DFT results

Formula; Symmetry; Case; Method; one-dimensional root mean square displacement of germanium atoms at 298 K (PBEsol) [Å]
Al2MgGe2; P-3m1; element: Ge; PBEsol, harmonic; 0.105